[r2SCAN+rVV10 on rescaled r2SCAN geometries] Ta (P42/mnm), S diffusing interstitially (remark: not checked against measurements): diffusion barrier along [001] without ZPE correction = 1.07 eV, E_m along [001] (incl. r2SCAN ZPE) = 1.05 eV
[PBEsol on rescaled r2SCAN geometries] IrO2 (P42/mnm), S diffusing interstitially, resting state: S_O + kicked-out O (remark: not checked against measurements): diffusion barrier along [001] without ZPE correction = 1.18 eV, E_m along [001] (incl. r2SCAN ZPE) = 1.11 eV